At the HSE03 level, Ag<sub>3</sub>AsSe<sub>4</sub> (Pmn2<sub>1</sub>) shows a calculated E<sub>gap</sub> of 0.74 eV.
According to MACE-MPA-0 (machine-learned potential), BaSr<sub>2</sub>Te<sub>3</sub> (C2/c) has a formation energy per atom of -1.77 eV/atom.
At the PET-MAD-S 1.6 (machine-learned potential) level, a neutral Sn vacancy (site 1 of 2) in CdSnSe2 (P-1) (24-atom cell, from the pure elements) shows a defect formation enthalpy ΔH<sub>f</sub> of 0.47 eV.
According to PBEsol, Pb substituting for Ag in Pd5Ag2 (C2/c) (12.5% Pb) has an average DOS within approximately ±0.4 eV of the Fermi level of 1.217 states/eV per atom.
At the PET-MAD-S 1.6 (machine-learned potential) level, La<sub>6</sub>ZnGa<sub>5</sub> (Immm) shows a formation energy per atom of -0.56 eV/atom.
At the optB88-vdW level, a neutral H interstitial in Tl2PbZrS4 (C2/c) (32-atom cell) shows a calculated largest energy gap near the Fermi level of 0.969 eV and a calculated E<sub>gap</sub> (HOMO-LUMO) of 0.000 eV.
At the r2SCAN level, the (110) surface of Nb5V (C2/m) (12.2 Å film) shows a work function Φ of 3.57 eV.
At the SevenNet-l3i5 (machine-learned potential) level, Ba<sub>2</sub>Ca<sub>2</sub>Ag<sub>4</sub>Te<sub>3</sub>SF<sub>4</sub> (I4mm) shows a formation energy per atom of -1.93 eV/atom.
According to HSE06, Hf<sub>2</sub>Zr<sub>5</sub>TiC<sub>4</sub>N<sub>4</sub> (C2/m) has an average DOS within approximately ±0.4 eV of the Fermi level of 0.250 states/eV per atom.
At the r2SCAN+SOC level, In<sub>5</sub>N<sub>2</sub>AsSb<sub>2</sub> (Cm) shows an average DOS within approximately ±0.2 eV of the Fermi level of 0.107 states/eV per atom.
At the PBEsol level, a (11-20)-oriented surface of BaTlAs (P3m1) (6.9 Å thin film) shows a calculated direct gap E<sub>g</sub>,dir of 0.626 eV.
According to HSE06, KInCl3 (R-3) has a formation energy per atom of -1.53 eV/atom.
At the PBEsol level, TiF<sub>3</sub> (Pm-3m) shows an average DOS within approximately ±0.4 eV of the Fermi level of 0.556 states/eV per atom, a spin polarization P close to the Fermi level of 88.67 % and a maximum local spin moment of 0.771 μ_B.
According to HSE06, Ba2F2BrI (P4mm) has a lattice parameter a of 4.548 Å and a cell length c of 8.149 Å.
According to HSE12s, a neutral vacant As site in MgAg<sub>2</sub>AsS<sub>4</sub> (I-4) (supercell of 32 atoms) has an average DOS within approximately ±0.4 eV of the Fermi level of 0.229 states/eV per atom.
According to LDA, the (110) surface of MgLa2Al (P4/mmm) (10.7 Å film) (remark: doubtful: it includes the strain energy of another functional's geometry) has a surface energy of 0.95 J/m2.
According to r2SCAN+D3(BJ), a neutral Se-on-Ga antisite (site 1 of 4) in Ga4TeSe3 (P21/m) (32-atom cell) has a total spin moment per cell of 1 μ_B and a maximum local spin moment of 0.372 μ_B.
According to PET-OMat-S (machine-learned potential), CrAs<sub>2</sub> (Cmc2<sub>1</sub>) has a formation energy per atom of -0.07 eV/atom.
According to PET-OMat-S (machine-learned potential), a (10-10)-oriented surface of Ni<sub>2</sub>AgIn (P-3m1) (5.8 Å thin film) has a surface energy of 1.14 J/m2.
According to MACE-MPA-0 (machine-learned potential), MgCdO<sub>2</sub> (Pmmn) (remark: without LO-TO splitting) has a maximum zone-center phonon frequency (no LO-TO splitting) of 483 1/cm.
At the HSE06 level, a (100)-oriented surface of CaPt<sub>3</sub>P (I4mm) (6.0 Å thin film) (remark: doubtful) shows an average DOS within approximately ±0.2 eV of the Fermi level of 0.327 states/eV per atom.
At the HSE06 level, a neutral H interstitial in LiLa2SbO6 (P21/c) (40-atom cell) shows a calculated largest energy gap near the Fermi level of 3.397 eV, a calculated E<sub>gap</sub> (HOMO-LUMO) of 1.521 eV, a total spin moment per cell of 1 μ_B and a maximum local spin moment of 0.368 μ_B.
According to PBEsol, BaTa<sub>2</sub>O<sub>6</sub> (P-31m) has a hole effective mass m<sub>h</sub>* harmonically averaged over directions of 1.057 m_0, a G<sub>Hill</sub> of 38.18 GPa, an aggregate Young's modulus Y (VRH) of 101.1 GPa, a C<sub>11</sub> of 220.2 GPa and a C<sub>12</sub> of 118.6 GPa.
According to rVV10, GaAl<sub>2</sub>Te<sub>3</sub> (C2/m) (remark: without LO-TO splitting) has a maximum zone-center phonon frequency (no LO-TO splitting) of 403 1/cm.